First-principles data

Task: estimate the vdW-DF2 result for NbCo2Si (Fm-3m).
Answer: E_form -0.18 eV/atom

Task: estimate the r²SCAN+SOC result for Al4 La1 Rh1 Si2 (P4/mmm).
Answer: E_form -0.68 eV/atom

Task: estimate the WC result for Lu2 S1 Se2 (C2) (remark: doubtful: it includes the strain energy of another functional's geometry).
Answer: E_form -1.86 eV/atom

Q: What does r2SCAN meta-GGA give for Ga1 La1 O6 W1 (P312)?
A: The E_form is -2.74 eV/atom.

Q: What does r2SCAN meta-GGA give for As2 Ba1 Mg2 O8 (R3̄)?
A: The E_form is -2.39 eV/atom.

Q: What does r²SCAN+rVV10 give for S2 Se3 Te3 Ti4 (Pm)?
A: The E_form is -1.08 eV/atom.

Task: estimate the DFT (PBEsol) result for nickel(III) phosphate (NiPO₄) (I4₁md).
Answer: E_form -1.46 eV/atom

Q: What does DFT-LDA give for Al1 Co3 Y2 (R3̄m)?
A: The E_form is -0.37 eV/atom.

Task: estimate the r²SCAN+D3(BJ) result for Nb2 Re1 S8 Ta1 (P6̄m2).
Answer: E_form -1.06 eV/atom

Task: estimate the MACE-MPA-0+D3(BJ) (machine-learned potential) result for Ca1 O8 Sb4 Sr1 (Cm).
Answer: E_form -2.10 eV/atom

Task: estimate the DFT (PBEsol) result for Zr2Cu3AgSi4 (C222).
Answer: E_form -0.45 eV/atom

Task: estimate the PET-OMAD-S (machine-learned potential) result for TiSSe (Pc).
Answer: E_form -0.92 eV/atom